Computed values

Hf5ZrRuS (space group P1) / PET-OMat-S (machine-learned potential) / bulk elastic modulus 121 GPa
SrPtIn (space group P-62m) / SevenNet-0 (machine-learned potential) / bulk elastic modulus 68 GPa